PBE gives GaIn3O6 (R3) (in the unit cell of ScIn3O6) a hole mass (harmonic mean over directions) of 1.736 m_e.
LAK gives Sn2BiTaO6 (Pmm2) (remark: doubtful) a hole mass (harmonic mean over directions) of 0.709 m_e.
PBEsol predicts that In2AlAs2P (P3m1) (at 3 GPa) has a hole mass (harmonic mean over directions) of 0.133 m_e.
LDA predicts that Zn4S3Se (P3m1) has a hole mass (harmonic mean over directions) of 0.356 m_e.
vdW-DF2 gives Ga5AlP5As (Cm) (-0.5% biaxial strain in the (001) plane) a hole mass (harmonic mean over directions) of 0.240 m_e.
LDA gives hexagonal boron nitride (uniaxial strain ∥ [11-20]: +1.6%) (remark: doubtful) a hole mass (harmonic mean over directions) of 0.949 m_e.
PBEsol predicts that CsRbGa2BrCl5 (Imm2) (remark: doubtful) has a hole mass (harmonic mean over directions) of 0.625 m_e.
PBEsol gives BST50 (P4/mmm) (uniaxial strain ∥ [110]: -2.4%) (remark: doubtful) a hole mass (harmonic mean over directions) of 1.128 m_e.
SCAN gives wurtzite boron phosphide (P6_3mc) (+0.5% (0001) biaxial strain) a hole mass (harmonic mean over directions) of 0.355 m_e, an energy relative to the unstrained cell of 0.854 meV/atom and a mean in-plane stress, positive in tension of 2.438 GPa.
r2SCAN gives Mg2STe (P4/mmm) (at 4 gigapascals) (remark: doubtful) a hole mass (harmonic mean over directions) of 0.392 m_e.
GLLB-SC predicts that Zn3SeTe2 (P3m1) has a hole mass (harmonic mean over directions) of 0.227 m_e.
PBEsol predicts that Ag2TaNbO6 (R3) has a hole mass (harmonic mean over directions) of 1.723 m_e.
PBE predicts that rhombohedral indium oxide ((0001) biaxial strain, ε_∥ = +3%, ε_⊥ = 0) has a hole mass (harmonic mean over directions) of 2.690 m_e.
PBE predicts that Sr2PtSO6 (I4/m) has a hole mass (harmonic mean over directions) of 1.770 m_e, a shear modulus (Hill average) of 42.61 GPa, a Young's modulus (Hill average) of 114.9 GPa, an elastic constant C11 of 238.3 GPa and an elastic constant C12 of 87.49 GPa.
LDA+SOC gives InGa3Se3S (P3m1) (at 2 gigapascals) a hole mass (harmonic mean over directions) of 0.216 m_e.
r2SCAN gives lutetium niobate (P-4m2) (in the unit cell of ScNbO4) (remark: doubtful) a hole mass (harmonic mean over directions) of 1.460 m_e.
rev-vdW-DF2 predicts that Ge2SbS2I3 (Cmcm) (at 0.5 GPa) (remark: doubtful) has a hole mass (harmonic mean over directions) of 1.474 m_e.
PBEsol predicts that an ultrathin sheet of SnPt2S2Te3Se (uniaxially strained by -1.2% along a shortest lattice vector) (remark: doubtful) has a hole mass (harmonic mean over directions) of 0.598 m_e.
PBE gives YScAl4N6 (Cm) (-0.75% biaxial strain in the (001) plane) a hole mass (harmonic mean over directions) of 0.481 m_e, an energy relative to the unstrained cell of 0.703 meV/atom and a mean in-plane stress, positive in tension of -1.533 GPa.
PBE+D3 predicts that AlGa3B4N4P4 (P-6m2) (remark: doubtful: the gap is so narrow that the bands may be inverted) has a hole mass (harmonic mean over directions) of 0.227 m_e.
r2SCAN gives SnPb2SeTe2 (P-3m1) a hole mass (harmonic mean over directions) of 0.104 m_e.
PBE+D3 gives RbKBrI (P4/mmm) (+3.6% (001) biaxial strain) a hole mass (harmonic mean over directions) of 1.604 m_e.
GFN1-xTB (tight binding) predicts that rock salt silver chloride ([001], [110] shear strain component = +3%) (remark: doubtful) has a hole mass (harmonic mean over directions) of 0.924 m_e.
r2SCAN predicts that Y2ScGaN4 (R-3m) (-4.5% [1-100] uniaxial strain, lateral dimensions fixed) has a hole mass (harmonic mean over directions) of 0.647 m_e, an energy relative to the unstrained cell of 29.34 meV/atom and a uniaxial stress, positive in tension of -17.16 GPa.